DFT results

formula, symmetry, theory, result
Ga2Au3Ca3, No. 63, r²SCAN, interband ε2 (3 eV) 7.4; interband ε2 (5 eV) 5.8
AuPd3La2Sb4, No. 115, r²SCAN, interband ε2 (0.5 eV) 62; interband ε2 (0.75 eV) 46; interband ε2 (1 eV) 26; interband ε2 (1.25 eV) 18; interband ε2 (1.5 eV) 17; interband ε2 (2 eV) 19
Al2Ga3Mg, No. 65, r²SCAN, interband ε2 (3 eV) 7.0; interband ε2 (5 eV) 1.3
BaAuAl2Ge, I4mm, r²SCAN, interband ε2 (0.5 eV) 59; interband ε2 (0.75 eV) 36; interband ε2 (1 eV) 20; interband ε2 (1.25 eV) 16; interband ε2 (1.5 eV) 14; interband ε2 (2 eV) 22
Hf5Ti, P-62m, r²SCAN, interband ε2 (3 eV) 19; interband ε2 (5 eV) 7.1
IrNb3N, No. 63, r²SCAN, interband ε2 (3 eV) 19; interband ε2 (5 eV) 13
Rh4Mg3As, No. 139, r²SCAN, interband ε2 (3 eV) 12; interband ε2 (5 eV) 7.4
Sc2Ni2Ge, Immm, r²SCAN, interband ε2 (0.5 eV) 30; interband ε2 (0.75 eV) 39; interband ε2 (1 eV) 24; interband ε2 (1.25 eV) 22; interband ε2 (1.5 eV) 22; interband ε2 (2 eV) 17
ZnV4C2S, No. 187, r²SCAN, interband ε2 (3 eV) 9.9; interband ε2 (5 eV) 13
Mg3AgAu5, P63/mcm, r²SCAN, interband ε2 (0.5 eV) 83; interband ε2 (0.75 eV) 73; interband ε2 (1 eV) 45; interband ε2 (1.25 eV) 26; interband ε2 (1.5 eV) 17; interband ε2 (2 eV) 8.5
Ga4Pt3MgY2, No. 115, r²SCAN, interband ε2 (0.5 eV) 100; interband ε2 (0.75 eV) 53; interband ε2 (1 eV) 30; interband ε2 (1.25 eV) 21; interband ε2 (1.5 eV) 19; interband ε2 (2 eV) 10
Pd2AcBaP2, No. 164, r²SCAN, interband ε2 (0.5 eV) 17; interband ε2 (0.75 eV) 14; interband ε2 (1 eV) 11; interband ε2 (1.25 eV) 4.5; interband ε2 (1.5 eV) 5.7; interband ε2 (2 eV) 13
MnTa2, No. 63, r²SCAN, interband ε2 (3 eV) 24; interband ε2 (5 eV) 13
BiPdRhSc, No. 216, r²SCAN, interband ε2 (3 eV) 12; interband ε2 (5 eV) 8.1
Zn3Au2Hf, No. 191, r²SCAN, interband ε2 (3 eV) 13; interband ε2 (5 eV) 8.9
YAl2Si2, P-3m1, r²SCAN, interband ε2 (0.5 eV) 9.7; interband ε2 (0.75 eV) 12; interband ε2 (1 eV) 22; interband ε2 (1.25 eV) 17; interband ε2 (1.5 eV) 15; interband ε2 (2 eV) 14
PdSrSb, No. 187, r2SCAN+rVV10, interband ε2 (3 eV) 8.4; interband ε2 (5 eV) 5.6
AgMgSc, No. 62, r²SCAN, interband ε2 (0.5 eV) 96; interband ε2 (0.75 eV) 63; interband ε2 (1 eV) 46; interband ε2 (1.25 eV) 32; interband ε2 (1.5 eV) 21; interband ε2 (2 eV) 10
Ga3AuMg3, No. 12, r²SCAN, interband ε2 (3 eV) 17; interband ε2 (5 eV) 3.4
Y4Rh5In, P4/mmm, r²SCAN, interband ε2 (0.5 eV) 81; interband ε2 (0.75 eV) 42; interband ε2 (1 eV) 30; interband ε2 (1.25 eV) 20; interband ε2 (1.5 eV) 16; interband ε2 (2 eV) 11
Ag3PdCa4, No. 123, r²SCAN, interband ε2 (0.5 eV) 24; interband ε2 (0.75 eV) 10; interband ε2 (1 eV) 21; interband ε2 (1.25 eV) 19; interband ε2 (1.5 eV) 11; interband ε2 (2 eV) 6.8
Pd2AuBi2, P4/mbm, r²SCAN, interband ε2 (0.5 eV) 63; interband ε2 (0.75 eV) 60; interband ε2 (1 eV) 48; interband ε2 (1.25 eV) 48; interband ε2 (1.5 eV) 32; interband ε2 (2 eV) 24
La2SI2, No. 166, r2SCAN+rVV10, interband ε2 (3 eV) 2.5; interband ε2 (5 eV) 5.5
ZrMgAs2, No. 166, r²SCAN, interband ε2 (0.5 eV) 1.4; interband ε2 (0.75 eV) 0.76; interband ε2 (1 eV) 5.1; interband ε2 (1.25 eV) 16; interband ε2 (1.5 eV) 32; interband ε2 (2 eV) 10